Formula, Space group, Functional, Remark, Alloy formation enthalpy from the R-3m parent compounds CoAg and CoPd [meV atom⁻¹]
Co2AgPd, P2/m, LDA, doubtful: it includes the strain energy of another functional's geometry, 19.32